Simulation summary

* Zn on Al's site near the interface of amorphous Al2O3 on amorphous InGaZnO4, 4.9 Å into the amorphous Al2O3 from interface 2, at a site bonded to 5 O: TASK (remark: one site in one model; one charge is only metastable; the glass itself may hold the carrier; involves a charge at which the stack's own anions bond to each other; the same calculation in HSE06 missed its lab check) transition level above valence band of amorphous InGaZnO4 (+1/0) -0.17 eV
* V_O–N complex near the a-SiO₂/a-InGaZnO₄ interface, 1.2 Å into the amorphous InGaZnO4 from interface 2: HISS (remark: one site in one model; the defect moves or rebonds away from this site; an unsure charge correction; the same calculation in HSE06 missed its lab check) transition level above valence band of amorphous InGaZnO4 (+4/-1) 2.30 eV